formula  space group  case  method  average volume per atom [Å³ per atom]
SnHg5Se5Te  P2/m  at 3 GPa  MACE-MPA-0 (machine-learned potential)  24.5
trigonal InAl2NAs2  P3m1  -  GGA-PBEsol  19.9
TiTaRe3  Fmm2  -1.2% biaxial strain in the (001) plane  r²SCAN  15.3
YPd4Cu2Si  R-3m  -  HSE06  15.3
cubic NbCo4Pt  F-43m  -  PET-OMat-S (machine-learned potential)  12.6
rhombohedral Hf2ZrN2  R3m  at 5 GPa  LDA  13.1
monoclinic Mg2Sn3O8  C2/m  -  GGA-PBEsol  12.5
monoclinic Ba2Mg2Sb3  C2/m  -0.5% uniaxial strain along [001]  r²SCAN  34.5
trigonal Au2SnP2  P-3m1  -  GGA-PBEsol  19.3
FeNb2Se6  C2/m  -  rVV10  22.5
hexagonal YInCO  P6_3mc  -  r²SCAN  15.7
chalcopyrite MgGeAs2  -  -  MACE-MPA-0 (machine-learned potential)  25.6